Simulation summary

Compound  Symmetry  System  experimental value  Functional  Remark  Result
AlBNSb  P3m1  -  -  PET-OMat-S (machine-learned potential)  doubtful: it includes the strain energy of another functional's geometry  formation energy 0.28 eV per atom
ordered Sc0.5Al0.5N  C2/m, #12  -1.6% (010) biaxial strain  -  DFT (PBE)  -  lattice constant a 15.60 Å; lattice constant b 3.072 Å; lattice constant c 5.234 Å; density 4.200 g/cm³; mean distance to the nearest neighbour 2.106 Å; shortest distance from N to its first shell of neighbours 2.058 Å
GeSi5C5Sn  R3, #146  -1% (0001) biaxial strain  -  MS2  -  hole mass (harmonic mean over directions) 0.608 m_e; energy relative to the unstrained cell 4.083 meV/atom; mean in-plane stress, positive in tension -5.004 GPa
intermetallic Mn2Fe3PtNi4  P4mm, #99  -  -  DFT (LDA)  -  density of states within about 0.2 eV of the Fermi level 0.935 states/eV per atom; spin polarisation near the Fermi level -38.36 %; largest spin moment on one atom 3.308 μB
ordered W0.5Mo0.5Te2  -  sheet, under an in-plane biaxial strain of -1%  -  PBEsol+SOC  -  density of states within about 0.2 eV of the Fermi level 0.212 states/eV per atom
lead tin oxide (PbSnO3)  Amm2, #38  (010) in-plane biaxial strain of +2.25%, no out-of-plane cell relaxation  -  DFT (LDA)  -  lowest optical phonon at the zone centre (negative if imaginary) -79.67 cm⁻¹
InAl5P6  Cm  -1% uniaxial strain along [010]  -  DFT (PBE)  -  lattice constant a 20.53 Å; lattice constant b 3.898 Å; lattice constant c 6.472 Å; density 2.793 g/cm³; mean distance to the nearest neighbour 2.389 Å; shortest distance from In to its first shell of neighbours 2.515 Å
cadmium chromium aluminum oxide (CdCrAlO4)  Imma, #74  -  -  PBE+U  -  lattice constant a 5.988 Å; lattice constant b 6.193 Å; lattice constant c 8.618 Å
Si3GeSn2  Imm2, #44  uniaxial strain ε = +0.8% along [001]  -  DFT (PBEsol)  -  density of states within about 0.2 eV of the Fermi level 0.100 states/eV per atom; energy relative to the unstrained cell 0.398 meV/atom; uniaxial stress, positive in tension 0.604 GPa
fcc Ti  -  -  Ti (P63/mmc): Young's modulus 115.7 GPa (isotropic); Ti (hcp, P63/mmc): Poisson's ratio 0.34; Ti (α hcp, P63/mmc): shear modulus 43 GPa  GFN1-xTB (tight binding)  -  shear modulus (Hill average) 61.59 GPa; Young's modulus (Hill average) 162.9 GPa; elastic constant C11 222.6 GPa; elastic constant C12 118.5 GPa; elastic constant C44 68.90 GPa; Poisson's ratio (Hill average) 0.323
SnSb7  R3m  -0.5% uniaxial strain along [11-20]  -  SevenNet-0 (machine-learned potential)  -  volume 32.0 Å³ per atom
Na5LiSe6  P-62m  at 3 GPa  -  DFT (PBEsol)  -  volume 22.1 Å³ per atom
B2 CoGa  -  -  -  PET-OMat-S (machine-learned potential)  -  longitudinal speed of sound in a polycrystal 5.283 km/s; transverse speed of sound in a polycrystal 2.559 km/s; elastic Debye temperature 374.3 K
CsCl-type RuSi  Pm-3m  -2% biaxial strain in the (001) plane  -  optB88-vdW  -  volume 12.5 Å³ per atom
indium aluminum oxide (InAlO3)  Cm, #8  -  -  SevenNet-l3i5+D3(BJ) (machine-learned potential)  -  shear modulus (Hill average) 60.70 GPa; Young's modulus (Hill average) 154.5 GPa; Poisson's ratio (Hill average) 0.273; longitudinal speed of sound in a polycrystal 5.871 km/s; transverse speed of sound in a polycrystal 3.283 km/s; elastic Debye temperature 486.4 K
cubic perovskite BaRuO3  -  -  -  DFT (LDA)  -  density of states within about 0.2 eV of the Fermi level 0.733 states/eV per atom; spin polarisation near the Fermi level 6.78 %; largest spin moment on one atom 0.966 μB